formula  symmetry  system  theory  surface energy per unit area [J m⁻²]
Sc3PN  Pnma  (101) surface  r2SCAN meta-GGA  1.4